Simulation summary

Task: estimate the DFT-HSE06 result for Ag3CoPd3O8 in C2/m, No. 12.
Answer: computed energy gap 0.0 eV

Q: What does DFT-HSE06 give for 6H-RbMgCl3 in P63/mmc?
A: The computed energy gap is 6.3 eV.

Q: What does r2SCAN+rVV10 give for Nd2(C3H2O6)3·6H2O in R32 (remark: 4f levels left out)?
A: The computed energy gap is 4.5 eV.

Q: What does DFT-HSE06 give for CeEuV2O8 in I-4m2, No. 119?
A: The computed energy gap is 0.2 eV.

Q: What does DFT-HSE06 give for Al2SiO in I-42d?
A: The computed energy gap is 0.0 eV.

Task: estimate the DFT-HSE06 result for gold trichloride in P2_1/c, No. 14.
Answer: computed energy gap 2.4 eV

Q: What does DFT-HSE06 give for Nb2Se in P4/nmm, No. 129?
A: The computed energy gap is 0.0 eV.

Q: What does r2SCAN+rVV10 give for LaPrO2Br2 in P4mm, No. 99 (remark: 4f levels left out)?
A: The computed energy gap is 4.4 eV.

Q: What does r2SCAN+U give for SnV2(P2O7)2 in P1, No. 1?
A: The computed energy gap is 1.5 eV.

Task: estimate the DFT-HSE06 result for PdPt3 in I4/mmm.
Answer: computed energy gap 0.0 eV

Task: estimate the DFT-HSE06 result for K3PaU2O9 in P-3m1, No. 164.
Answer: computed energy gap 3.9 eV

Task: estimate the DFT-HSE06 result for Rb2TlZnCl5 in I4/mcm, No. 140.
Answer: computed energy gap 5.2 eV

Task: estimate the DFT-HSE06 result for K2Ho2PaS6 in C2/m, No. 12 (remark: 4f levels left out).
Answer: computed energy gap 1.9 eV

Task: estimate the DFT-r2SCAN result for IrPt2Ge4 in C2/m.
Answer: computed energy gap 0.0 eV

Task: estimate the DFT-r2SCAN result for Ti6CoZn in I4/mmm, No. 139.
Answer: computed energy gap 0.0 eV

Q: What does DFT-r2SCAN give for PdAgAuBi in F-43m?
A: The computed energy gap is 0.0 eV.

Task: estimate the DFT-r2SCAN result for La2PtSn3 in Pmm2, No. 25.
Answer: computed energy gap 0.0 eV

Task: estimate the DFT-HSE06 result for CuClF2 in P-1, No. 2.
Answer: computed energy gap 3.0 eV

Task: estimate the r2SCAN+rVV10 result for C3H5Cl3MnN2 in C2/c, No. 15.
Answer: computed energy gap 3.1 eV

Q: What does DFT-HSE06 give for BH3Se in Pmc2_1, No. 26?
A: The computed energy gap is 5.5 eV.

Task: estimate the DFT-r2SCAN result for BaBiAtO6 in P312, No. 149.
Answer: computed energy gap 2.2 eV

Q: What does DFT-HSE06 give for LiPu4F10 in P-1, No. 2?
A: The computed energy gap is 0.0 eV.

Task: estimate the r2SCAN+U result for fluorite-type manganese difluoride.
Answer: computed energy gap 4.1 eV
Experiment gives MnF2 (rutile, P42/mnm) a band gap of 9.0 eV.

Q: What does DFT-r2SCAN give for RbTi2(PO4)3 in R-3c?
A: The computed energy gap is 3.2 eV.